Calculated properties

isolated neutral Rh–Rh atom pair, lowest-energy electronic solution found, head-on encounter, energy as E_CM by scalar-relativistic PBE0 (remark: not checked against measurements) → closest-approach distance at 1000 eV 0.692 Å, closest-approach distance at 3000 eV 0.4943 Å
N-doped 3C-SiC (F-43m, 7.6×10²⁰ cm⁻³, 1.56% of C sites substituted), neutral dopants in a periodic supercell, undoped r2SCAN lattice parameters, without SOC by LAK on r²SCAN geometries (remark: the same calculation in HSE06 missed its lab check) → computed energy gap change due to doping, between the band edges of host character -0.031 eV
adsorbed SiFCH3 on Co/Si-terminated CoSi(100) by rev-vdW-DF2 → net Bader charge of the adsorbate 0.31 e, adsorption-induced work function change at a coverage of one adsorbate per 1.17 nm² -0.22 eV, highest harmonic vibrational frequency of the adsorbate 3035 1/cm
MoO2Cl2 on the monoclinic HfO2(-111) facet, hydroxylated with 2.3 terminal and 2.3 bridging OH per nm² and carrying 2.3 H2O per nm², molecular adsorbate, areal density 0.76 nm⁻² by r²SCAN+rVV10 (remark: a bond of the surface opens) → E_def,surf 1.74 eV, molecular deformation energy on adsorption 2.23 eV, adsorbate-surface interaction energy E_int at the adsorbed geometry -6.28 eV, non-local van der Waals contribution to the adsorption energy -0.57 eV, zero-point vibrational energy difference upon adsorption 0.03 eV, highest harmonic wavenumber of the adsorbate 996 1/cm
SiO2, recoiling O atom, α-quartz type, 2-fold Si coordination, 180 atoms per supercell, 0 K, knock-on about 3° off [11-20], at 22° to the vector to a bonded atom, aimed 0.3 Å wide of the O atom 4.9 Å downrange by r²SCAN molecular dynamics (remark: this method missed its lab check in oxides) → displacement threshold energy E_d for creating a stable defect of any kind 37.4 eV, threshold displacement energy for Frenkel pair formation (not necessarily involving the struck atom) 41.0 eV
Ba3Rh4Ge16 in I4/mmm, #139, r2SCAN-relaxed structure by HSE06 + Boltzmann transport with a constant mean free path (remark: the same calculation in r2SCAN missed its lab check) → ordinary R_H at 295 K (H ∥ a, low-field limit, negative if electron-like) 2.12 ×10⁻¹⁰ m³/C, weak-field ordinary Hall constant at 295 K for a c-axis field (positive if hole-like) 1.95 ×10⁻¹⁰ m³/C, orientation-averaged normal Hall coefficient at 295 K (low field, negative for n-type conduction) 2.06 ×10⁻¹⁰ m³/C
monoclinic ZrO2 in P2_1/c, #14, H(i)-H(i) pair, charge -1, spin 1/2, about C1 symmetry, nucleus: Zr with 7 O at 2.06 to 2.28 Å, 3.32 Å from the atom with the most spin by HSE (remark: hardly checked against measurements for such a metal; this charge is never the stable one; much of the isotropic part may be the PAW potential's error; the isotropic part is numerically unsure by about 3 MHz; the orbital term is left out, and may be large; the isotropic part lacks core polarization) → isotropic component of the ⁹¹Zr hyperfine tensor 7.09 MHz
glassy InGaZnO4, O atom (bonded to 1 In, 1 Ga and 2 Zn; 3.01 Å from the defect) at an O vacancy holding one H (charge +1; as H on metal; the missing O was bonded to 1 In, 1 Ga and 1 Zn; nearest metals In at 1.9 Å, Ga at 2.3 Å, Zn at 2.4 Å, In at 2.8 Å and In at 3.4 Å) by HSE06 on r²SCAN geometries (remark: such values missed their lab check; a learned potential made the glass) → ¹⁷O QCC (C_Q) -1.69 MHz
SiH(NMe2)3 adsorbed on bare C54-TiSi2(001), molecular adsorbate, areal density 0.64 nm⁻² by rev-vdW-DF2 (remark: not checked against measurements; the thin slab distorts; the surface is metastable, as it has a lower form) → ΔE_ads (negative means binding) -1.24 eV
gas-phase CO⁺ formation via e⁻ + Ru(CO)(PH3) → Ru(PH3) + CO⁺ + 2e⁻ by B2GP-PLYP-D3(BJ)//ωB97X-D3(BJ) (remark: not checked against measurements; a ground state's spin is unsure; a species has a lower, rearranged form) → thermochemical threshold at 0 K 16.33 eV
hydrolytic Si–N scission by the acid H3O⁺(aq) in a Si(OH)3-NHSi(OH)3 cluster representing silicon nitride, 3 added explicit waters, c(etchant) = 1 mol/L, along the associative path by PBE0-D3(BJ)/SMD//B3LYP-D4 (remark: this method missed its lab check; ωB97M-V's Si-N barriers are far below those from measured etch rates) → maximum Gibbs energy rise from the reactants or any minimum to a later transition state at 25 °C 41.7 kJ mol⁻¹, common logarithm of the transition-state theory (TST) rate per bond per second in 1 molar etchant at 25 °C 5.5
bare RuAl(110), F atom (in C4F3; bonded to C; F-C 1.34 Å) of reacted hexafluorobutadiene (split into 3 × F (on Al and Ru) and C4F3 (on Al and Ru)), coverage 1.00 per nm² by PBEsol ΔSCF on r²SCAN+rVV10 geometries (remark: not checked against measurements; other products may be lower) → ΔE_B(F 1s) vs. C4F6(g) (F bound to C, 1.35 Å from its heavy neighbor) after adding the work function Φ of the adsorbate-free surface -2.64 eV
α-quartz GeO2, O-vacancy-assisted migration of O-site F, path: the lowest for long-range travel, charge +1 by r²SCAN (remark: a rival form or path lies close; not checked against measurements) → lowest principal value of the elastic dipole difference, saddle point minus orientation-averaged ground state (positive = expansive) -6.4 eV, middle principal value of the elastic dipole difference between the transition state and the orientational average of the ground state, positive for expansion -1.0 eV, largest eigenvalue of ΔP_ij = P_ij(saddle) − ⟨P_ij(ground state)⟩ averaged over orientations (positive for lattice expansion) 0.6 eV
H-adsorbed AlN(10-10) (θ = 8.6 H/nm², initially adsorbate-free surface), reaction H(g) → H(surface), 0.93 nm² surface cell by HSE06//r²SCAN+rVV10 (remark: not checked against measurements) → integral reaction energy at this coverage, averaged from zero coverage -3.16 eV
Cl–Ba pair (neutral atoms, isolated), spin treatment: unrestricted, state: lowest found by scalar-relativistic r²SCAN → number of unpaired electrons (n_α − n_β) at r = 0.8 Å 1, number of unpaired electrons (n_α − n_β) at r = 0.9 Å 1, number of unpaired electrons (n_α − n_β) at r = 1 Å 1, number of unpaired electrons (n_α − n_β) at r = 1.1 Å 3, number of unpaired electrons (n_α − n_β) at r = 1.2 Å 3, number of unpaired electrons (n_α − n_β) at r = 1.3 Å 3
wurtzite AlN containing 33.3 at.% lutetium relative to total cations, biaxially strained (-1%) (0001) film, single Al32Lu16N48 SQS, coherent polarization reversal through the layered hexagonal phase by r²SCAN+rVV10 → V‡ per cation site 22.21 Å^3, saddle-point c/a ratio 1.456, computed E_g (at the transition state) 1.91 eV
gaseous SiF2BrI⁻, doublet, anion of: bromodifluoroiodosilane by ωB97X-D3(BJ) → distance between the central Si atom and a coordinating F atom 1.621 Å, Si–Br distance 2.402 Å, Si–I distance 2.698 Å, Br–Si–F angle 98 deg, Br–Si–I angle 156 deg, angle between two Si–F bonds 103 deg
initially bare Si0.5Ge0.5(100), with buckled dimers (p(2×2)), after adsorbing 4.9 HF per nm², 1.23 nm² surface cell by r²SCAN+rVV10 (remark: a rebuilt layer, which a real surface needn't reach; one random arrangement of the alloy; this method missed its lab check on level shifts) → valence band maximum of the slab's upper half relative to vacuum -5.82 eV, lowest unoccupied state in the upper half of the slab, referenced to the vacuum level -4.25 eV
dissociation of adsorbed cyclo[C(CH2CH3)CH2CH2CH2CH] into cyclo[C(CH2CH3)CH2CH2CHCH]* and H* on Rh(211) by optB88-vdW//rev-vdW-DF2 (remark: not checked against measurements) → reaction energy at infinite separation of the adsorbed species -0.27 eV
beta-Si3N4 in P6_3/m, #176, C(Si)-C(N) pair, charge -1, Cs symmetry, local vibrational mode: the only one found about its light atoms, shared by the defect's C and C by RPBE at r²SCAN's lattice (remark: further local modes may be missing) → harm. freq. 1472 1/cm
clean (100) surface of TiN, reaction Mo(PhEt)2 → Mo(PhEt)* + PhEt* (Mo(PhEt)2 = bis(ethylbenzene)molybdenum), 1.16 nm² supercell, gas pressure 10 Pa by transition-state theory on r²SCAN+rVV10 (remark: this method missed its lab check on sticking probabilities; from a constrained structure, not a true saddle; with estimated vibrations) → log10 of the forward prefactor in s⁻¹ at 250 °C, with the adsorbed state as the initial state 12.4, log10 of the first-order rate constant for reaction of the adsorbed species, in s⁻¹, at 250 °C 1.3
Si substituting for W at the coincidence interface of tetragonal WSi2(110) with Ti-terminated TiN(111), one antisite atom per 0.71 nm², matched at 4:9 surface cells, rotated by 0.2°, TiN strained by 1.2% and 0.4% by RPBE (remark: the same calculation in r2SCAN missed its lab check; an idealized interface, with no sites tried inside the TiN; the conductor would break within itself first) → Rice–Wang ΔW_sep per antisite atom, antisite on the TiN fracture surface (negative = embrittling) -0.63 eV
clean α-Al2O3(0001) surface, surface Al atom (bonded to 3 O, and to C of the adsorbate; 0.5 Å above the adsorbate-free surface's top heavy atom) beside reacted ZnEt2 (split into C2H5Zn (on O) and C2H5 (on Al)), surface concentration Γ = 0.73 nm⁻² by PBEsol ΔSCF on r²SCAN+rVV10 geometries (remark: its lab check passed, but had no case like this; its calibration, in a metal, may not carry over; other products may be lower) → Al 2p3/2 core-level binding energy (CLBE, from the surface's pre-adsorption vacuum level, aligned to one measured peak) 77.21 eV
amorphous-state HfF4, reaction Hf(C2H5)* + F* + Zn(C2H5)2(g) → Hf(C2H5)2* + ZnF(C2H5)(g) at a top Hf atom (originally bonded to 6 F), 1.39 nm² surface cell by HSE06-D3(BJ)//r²SCAN+rVV10 (remark: not checked against measurements; one site of one small amorphous model) → reaction energy ΔE for taking up the ligand 1.04 eV
amorphous InZnO_x (In/Zn = 1/3), Zn atom (bonded to 4 O; to 5 O without the defect; 2.49 Å from the defect) at an O vacancy (charge +2; the missing O was bonded to 2 In and 2 Zn; nearest metals In at 2.2 Å, Zn at 2.5 Å, Zn at 2.5 Å, In at 2.7 Å and In at 3.2 Å) by r²SCAN (remark: not checked against measurements; a learned potential made the glass; without the cell's charged background, about 0.2 eV higher per unit of positive charge; with the core hole its sign may differ) → initial-state Zn 1s binding energy relative to the average for zinc in the defect-free film 0.46 eV, ΔE_B(Zn 1s, initial state) with respect to the same site in the defect-free cell 0.59 eV
glassy Ga2O3, O atom (bonded to 3 Ga; 3.10 Å from the defect) at an O vacancy (charge +2; the missing O was bonded to 4 Ga; nearest metals Ga at 1.9 Å, Ga at 2.1 Å, Ga at 2.4 Å, Ga at 2.6 Å and Ga at 3.1 Å) by r²SCAN (remark: not checked against measurements; a learned potential made the glass; without the cell's charged background, about 0.2 eV higher per unit of positive charge; with the core hole its sign may differ) → initial-state O 1s binding energy relative to the average for oxygen in the defect-free film -0.01 eV, ΔE_B(O 1s, initial state) with respect to the same site in the defect-free cell 0.33 eV
N transfer from adsorbed HfNF to the Hf/N-terminated HfN(100) surface to give HfF* and N* by harmonic transition-state theory on rev-vdW-DF2 (remark: this method missed its lab check on barriers; the saddle has no imaginary mode on a rigid slab; the program warned about an electronic state) → log10 k_f(200 °C) in s⁻¹ -20.4, log10 k_f(300 °C) in s⁻¹ -14.5, log10 k_f(400 °C) in s⁻¹ -10.3
dissociation step *cyclo[C(CH2CH3)(SiH2)CHCHCHCH] → *EtC5H4 + *SiH2 on Ni2Si(100) (δ phase, Ni-terminated, axes b < a < c) by r²SCAN+rVV10//rev-vdW-DF2 (remark: not checked against measurements) → reaction energy at infinite separation of the adsorbed species -0.13 eV
coincidence interface of NiAl(110) with bcc Ta(110), near-coincidence match 2:3, rotated through 0°, Ta layer strained in plane by 0.1% and 0.1% by r²SCAN (remark: this method missed its lab check; an idealized interface) → adhesion work 3.85 J/m², interfacial work of separation, each face keeping its own interfacial atoms 3.84 J/m²
ordered Hf0.5Zr0.5O2 in P2_1, #4, Ge(Hf) defect, ordered alloy, chemical potentials referenced to the elemental phases by HSE (remark: a hybrid suits this metal reservoir poorly; not checked against measurements) → formation energy with the Fermi level at midgap 6.98 eV, favored charge state for the Fermi level at the gap center 0.00 e, formation energy in the +2 charge state with the Fermi level at the valence band maximum 5.04 eV, formation energy in the 0 charge state with the Fermi level at the valence band maximum 6.98 eV, formation energy in the -2 charge state with the Fermi level at the valence band maximum 14.75 eV
gaseous SbH2(NEtMe) by PBE0-D3(BJ) → dipole moment 0.68 D, highest occupied molecular orbital (HOMO) energy -6.23 eV, computed E_gap (HOMO-LUMO) 5.62 eV, E_ZPE 324.9 kJ mol⁻¹, standard molar entropy at 298 K 373 J/(mol K), strongest infrared absorption peak, harmonic wavenumber 1872 1/cm
aqueous [Fe(NO3)(H2O)5]⁺, octahedral, quintet, ligand bound by 1 O; ligand, in any protonation state: nitrate by B3LYP-D4/C-PCM with no outer waters → highest harmonic frequency 3833 1/cm